* P42/nmc-phase ZrO2 with 3.12% Al and 3.12% Y cation substitution, compensated by vacancies on 1.56% of the O sites, σ = 0, single SQS configuration, Zr30AlYO63: r2SCAN+rVV10 mean Bader charge of Al 2.59 e, mean Bader charge of Zr 2.69 e, mean Bader charge of Y 2.27 e, mean Bader charge of O -1.36 e
* TaNiP [Pnma], r2SCAN structure, axes b < a < c: HSE ballistic conductance per area (across the (001) plane) 0.164 ×10¹⁵ S/m², ballistic conductance per area (across the (100) plane) 0.154 ×10¹⁵ S/m², ballistic conductance per area (across the (010) plane) 0.160 ×10¹⁵ S/m², ballistic conductance per area (across the (110) plane) 0.162 ×10¹⁵ S/m², ballistic conductance per area (across the (101) plane) 0.164 ×10¹⁵ S/m², ballistic conductance per area (across the (011) plane) 0.160 ×10¹⁵ S/m²
* amorphous Al2O3 surface with OH at an areal density of 7.2 nm⁻², C atom (bonded to 3 H and N; one of 6 alike) of intact adsorbed Al(NMe2)3, θ = 0.90 nm⁻²: PBEsol ΔSCF on r2SCAN+rVV10 geometries (remark: its lab check passed, but had no case like this; one small patch, and a learned potential made the glass; the surface is metastable, as it has a lower form; at best metastable, as a reacted form is lower; a bond of the surface opens) core-level C 1s binding energy (from the vacuum level of the adsorbate-free surface, calibrated to one measured line) 290.63 eV
* 4-formula-unit SrTiO3 perovskite supercell with 3 Ba substituted for Sr, lowest arrangement found, (001) film at -2% biaxial strain, space group P4mm, pseudocubic axes a ≤ b: GGA-PBEsol (remark: not checked against measurements; for one orientation of the dopants; omits the quantum motion that keeps real SrTiO3 non-polar; includes local shifts around the defects) mean polar displacement of Ti along a 0.000 Å, mean polar displacement of Ti along b 0.000 Å, mean polar displacement of Ti along c 0.183 Å
* bond scission of adsorbed CO2 that gives CO* and O* on iridium (111): r2SCAN+rVV10//rev-vdW-DF2 (remark: the same calculation in rev-vdW-DF2 missed its lab check) activation barrier from the adsorbed reactant 0.42 eV, energy of the transition state relative to the gas-phase reactant 0.16 eV
* Co (cobalt) [#225], interstitial nitrogen atom, ferromagnetic phase, N at its ground-state site, 6 Co in its first shell, N2 gas as the nitrogen source: PBEsol on rescaled RPBE geometries (remark: the same calculation in RPBE missed its lab check on heats of solution) solution energy (without zero-point energy) -0.29 eV, solution energy (with zero-point energy from RPBE) -0.27 eV
* fluorite-type nickel disilicide, substitutional antimony on the silicon site: GGA-PBEsol (remark: not checked against measurements) relaxation volume 13.4 Å³, slope of the formation energy with tensile biaxial strain in the (001) plane -77 meV/%, slope of the formation energy with tensile strain under uniaxial stress along [100] -22 meV/%
* wurtzite gallium nitride, hydrogen–oxygen defect pair (H_{i}–O_{N}), charge-state-specific ground-state geometry: DD-r2SCAN (remark: the pair may not be bound; not checked against measurements) lowest principal value of the elastic dipole (positive if it expands the crystal) (charge +2, Fermi level at the valence band top) 3.0 eV, middle principal value of the elastic dipole (positive if it expands the crystal) (charge +2, Fermi level at the valence band top) 6.3 eV, highest principal value of the elastic dipole (positive if it expands the crystal) (charge +2, Fermi level at the valence band top) 10.8 eV
* F-loss channel forming GeF2Br⁻ in DEA to gaseous GeF3Br: r2SCAN-D4//ωB97X-D3(BJ) (remark: not checked against measurements) thermochemical threshold energy at 0 K 1.39 eV
* a-HfO2 slab with 6.7 surface OH per nm², reaction MeSH → SMe* + H* (by S-H scission; MeSH = methanethiol), 1.19 nm² slab cell, gas phase at 10 Pa: transition-state theory on optB88-vdW//r2SCAN+rVV10 (remark: r2SCAN+rVV10 missed its lab check on sticking probabilities; one patch of a glass that a learned potential made; other bonds change too; with estimated vibrations) log10 of the rate constant of the reaction from the adsorbed state in s⁻¹ (250 °C) 8.8
* BMe3 adsorbed on bare Ge(100), with buckled dimers (p(2×2)), coverage 0.78 per nm², intact: ωB97M-V//r2SCAN+rVV10 (remark: the same calculation in r2SCAN+rVV10 missed its lab check) adsorption energy (negative if bound) -0.47 eV
* aqueous cleavage of the B-O bond of B(OH)2-OSi(OH)3 (a cluster model of borosilicate glass) by HF with HCl, 3 more waters included explicitly, 1 mol dm⁻³ etchant with its components already associated, proceeds associatively: LC-ωPBE-D3(BJ)/SMD//B3LYP-D4 (remark: this method missed its lab check) Gibbs energy barrier at 25 °C (largest rise from the reactants or any minimum reached first) 38.9 kJ/mol, log10 of the Eyring rate per bond in s⁻¹ (25 °C, 1 mol/L of preassociated etchant) 6.0
* SiO2 on Si0.75Ge0.25(110) strained to Si, Si dangling bond (backed by two Si and one Ge) (charge 0; spin moment 1 μB; 0.9 Å into the Si0.75Ge0.25 from the interface; nearest its centre are Si at 0.0 Å, Si at 2.3 Å and Si at 2.3 Å) in a stack: PBEsol on HSE06 geometries (remark: atoms' shifts narrowly missed their lab check; one small model of the interface) initial-state Si 2p binding-energy shift caused by the defect (mean over 2 atoms 3.6 Å from the defect's centre) -0.01 eV, initial-state Si 2p binding-energy shift caused by the defect (mean over 2 atoms 3.7 Å from the defect's centre) 0.01 eV, initial-state O 1s binding-energy shift caused by the defect (mean over 3 atoms 3.8 Å from the defect's centre) -0.01 eV, initial-state Si 2p binding-energy shift caused by the defect (mean over 2 atoms 3.8 Å from the defect's centre) 0.01 eV
* the transition state of the gas-phase ligand exchange RuOF4 + SiH3N(CH3)2 → RuO(N(CH3)2)F3 + SiH3F, singlet path: ωB97X-D3(BJ) magnitude of the imaginary frequency 197 cm-1, total Hirshfeld charge on the first reactant's atoms -0.12 e
* gas-phase reaction cyclo[C(CH3)(SiCl3)CHCHCHCH] → cyclo[C(CH2)CHCHCHCH] + SiHCl3: PBE0-D3(BJ) (remark: the same calculation in ωB97M-V missed its lab check on main-group barriers) activation enthalpy at 298 K (one step) 323.2 kJ/mol, activation entropy at 298 K and 1 bar (one step) -5 J/(mol K)
* WC (tungsten carbide) [#187], migration of the hydrogen interstitial, without tunneling correction, fastest diffusion direction [001]: r2SCAN + harmonic transition-state theory (remark: not checked against measurements) log10 of the diffusivity in m²/s (100 °C) -13.9, log10 of the diffusivity in m²/s (400 °C) -10.1, log10 of the diffusivity in m²/s (800 °C) -8.3, activation energy of diffusion (Arrhenius slope at 400 °C) 0.65 eV, log10 of the diffusion prefactor D0 in m²/s (400 °C) -5.3
* clean (111) surface of copper, tetrakis(tert-butoxo)hafnium adsorbed on a full inhibitor layer of acetylacetone (enol) (bound by Hacac → C5H7O2* + ½ H2; 2.7 per nm²), less one molecule per cell,, 1.48 nm² slab cell, gas phase at 10 Pa: transition-state theory on optB88-vdW//r2SCAN+rVV10 (remark: not checked against measurements; the inhibitors move aside, over an unknown barrier; with estimated vibrations) log10 of the equilibrium fractional coverage by the intact molecule, ignoring reactions (250 °C) -4.9
* low-density amorphous InGaZnO4 (4.75 g/cm³), O atom (bonded to 2 In, 1 Ga and 1 Zn at 1.85 to 2.37 Å), quenched, defect-free, sample ID 5: r²SCAN (remark: such values missed their lab check; a learned potential made the glass) quadrupole coupling C_Q of ¹⁷O -2.19 MHz, field-gradient asymmetry η 0.70
* Cu(CH3) adsorbate on the aluminum-terminated (001) face of θ-CuAl2: rev-vdW-DF2 net Bader charge on the adsorbate -0.79 e, work function change on adsorption (one adsorbate per 1.46 nm²) 0.26 eV, highest harmonic wavenumber of the adsorbate 3019 cm-1
* In-Ga-O in the amorphous phase (In:Ga at. ratio 1:1), In atom (bonded to 6 O; 3.43 Å from the defect) at interstitial H (charge -1; as H on metal; nearest metals Ga at 1.7 Å, In at 2.0 Å, Ga at 3.3 Å, In at 3.3 Å and In at 3.4 Å): HSE06 on r2SCAN geometries (remark: such values missed their lab check, which had only other elements; a learned potential made the glass; usually not the lowest form at this charge) quadrupole coupling C_Q of ¹¹⁵In -329 MHz
* rutile TiO2 with 2 Al for Ti and 1 O vacancy in 16 formula units, lowest arrangement found, (101) film at +1% biaxial strain, space group P1, the ideal rutile cell's axes: LDA (remark: the same calculation in PBEsol on the r2SCAN+rVV10 structure missed its lab check; the rutile cell can't hold a distortion that may lower it; for one orientation of the dopants) optical permittivity along a 6.20, optical permittivity along b 6.23, optical permittivity along c 7.72
* amorphous SiO2 with a methylated surface, used as a model of SiOCH, having 2.8 Si-CH3 and 1.4 OH per square nanometer, reaction O-H* + Ta(NMe2)5 → O-Ta(NMe2)4* + HNMe2 (Ta(NMe2)5 = pentakis(dimethylamido)tantalum) at a full inhibitor layer of (dimethylamino)trimethylsilane (bound by SiMe3(NMe2) + H* → SiC3H9* + C2H7N; 0.7 per nm²), cell footprint 1.45 nm²: HSE06-D3(BJ)//r2SCAN+rVV10 (remark: not checked against measurements; one patch of a glass that a learned potential made; the slab may have a lower form) transition-state energy (relative to the separated reactants) 0.11 eV, activation barrier (from the adsorbed state) 1.01 eV, shift of the transition-state energy by the inhibitor (inhibited less uninhibited surface, each at its best site) 1.08 eV, reaction energy (from the separated reactants to the adsorbed products) -1.07 eV, reaction energy (from the separated reactants to the separated products) -0.73 eV
* regular Al-O bonding site near the all-amorphous interface of ZrO2 on Al2O3, 1.0 Å into the amorphous Al2O3 from interface 1, total charge 0, reaction: among the atoms of Al-O + HF, a step that breaks Zr-F, Zr-F, O-Al, O-H and Al-O and forms O-H, Al-F and Al-F: HSE (remark: one path at one site in one model; a more direct path may be much lower; an end point may not be fully relaxed; not checked against measurements) energy of the transition state relative to the neutral site alone and HF in the gas 1.27 eV
* metal-insulator-metal stack of monoclinic (010) HfO2 with (001) TiN electrodes, Hf atom (bonded to 6 O at 1.98 to 2.40 Å and 1 N at 2.51 Å; 3.7 Å from the defect's centre; 2.7 Å into the monoclinic HfO2(010) from the electrode's outer plane) at Ti on Hf's site (3.3 Å into the monoclinic HfO2(010) from the electrode's outer plane) in a stack: LAK ΔSCF on r2SCAN geometries (remark: atoms' shifts narrowly missed their lab check; one small model of the interface; the stack has a lower, rebuilt form; includes a wider rearrangement of the stack; without the defect, a final state screened by an electron from the metal, up to 1 eV under the poorly screened one; a final state screened by an electron from the metal, up to 1 eV under the poorly screened one; the frozen core made Hf's shifts 21% too large in test molecules) core-level Hf 4f binding-energy shift (relative to the same atom without the defect) 0.51 eV
* Si (001) (2×1 phase, H-capped elsewhere), gain peak (mostly the antisymmetric Si-H stretch of SiH3 bonded to Ge) in the infrared difference spectrum (after less before, reacting groups only, field normal to the surface, 20 cm-1 line width) of the step SiH3Cl(g) → SiH3* + Cl* (at the two atoms of one dimer (bare Ge and bare Ge)), cell covering 2.4 square nanometres: r2SCAN+rVV10 (remark: the product may have lower forms) harmonic wavenumber 2230 cm-1
* interstitial O at the Si-terminated CoSi2(111)/Si-terminated 3C-SiC(111) coincidence interface, one solute per 1.10 nm² of interface, lattice-matched at 9:13 surface cells with a 13.9° twist, mismatch strain of 1.5% and 1.5% taken up by SiC: RPBE (remark: the same calculation in r2SCAN missed its lab check; an idealized interface, with no sites tried inside the SiC) Rice-Wang change in the work of separation per solute atom (negative if embrittling) (solute on the CoSi2 fracture surface) 0.01 eV
* Al(CH3CH(CH2)CH3)2Cp adsorbed on Al/Ni-terminated NiAl(110): rev-vdW-DF2 (remark: some starts fell apart, so it may be short-lived) shortest bond from adsorbate Al to surface Ni 2.54 Å, shortest bond from adsorbate Al to surface Al 3.01 Å, shortest bond from adsorbate C to surface Ni 2.31 Å, shortest bond from adsorbate C to surface Al 2.44 Å, longest Al-C bond length within the adsorbate 2.33 Å, longest C-C bond length within the adsorbate 1.54 Å
* gaseous In2(C2H7N2)2(Me)4 in the saturated vapor over solid In2(C2H7N2)2(Me)4 (C2H7N2 has SMILES CN(C)[NH-]), hypothetical molecular crystal isostructural with the Ga analogue, space group P-1, 1 f.u. per primitive cell: r2SCAN-D4//rev-vdW-DF2 (remark: the same calculation in rev-vdW-DF2 missed its lab check on differences between like compounds; melting and decomposition are ignored; this method overstates metal-organics' vapor pressures, on average over tenfold; the real compound may be bridged, and far less volatile) mole fraction (at the temperature where the vapor pressure is 1 Torr) 1
* clean (110) surface of RuAl, Al atom (in C2H6Al; bonded to 2 C, and to 2 Ru of the surface) of reacted AlHMe2 (split into C2H6Al (on Ru) and H (on Ru)), θ = 1.00 nm⁻²: PBEsol ΔSCF on r2SCAN+rVV10 geometries (remark: its lab check passed, but had no case like this; its calibration, in a metal, may not carry over; other products may be lower) core-level Al 2p3/2 binding energy (from the Fermi level, calibrated to one measured line) 72.66 eV
* amorphous InGaZnO_x (In/Ga/Zn molar ratio 1/3/6), Zn atom (bonded to 4 O; 3.95 Å from the defect) at interstitial H (charge -1; as a hydroxyl; nearest metals Ga at 2.4 Å, Zn at 2.6 Å, In at 2.7 Å, In at 2.7 Å and Zn at 3.0 Å): r²SCAN (remark: not checked against measurements; a learned potential made the glass; metals trap two of the electrons, and in HSE06 such forms are almost never as stable as charge +1; without the cell's charged background, about 0.2 eV higher per unit of positive charge; with the core hole its sign may differ) initial-state Zn 1s binding-energy shift (relative to its element's mean in the defect-free film) -0.59 eV, initial-state Zn 1s binding-energy shift (relative to the same atom without the defect) 0.14 eV
* Co substituting for Si at the (011) twin boundary in C54 TiSi2, 0.88 solute atoms per nm², with a the shortest axis and c the longest: r²SCAN (remark: the functionals differ on the solute's moment) magnetic moment of the Co solute 1.48 μB
* MoO2(CH3)Br···Al(CH3)2Br product complex formed by gas-phase ligand exchange between MoO2Br2 and Al(CH3)3, in the singlet electronic state: PW6B95-D3(BJ)//ωB97X-D3(BJ) (remark: not checked against measurements) enthalpy at 298 K relative to the separated reactants -143.2 kJ/mol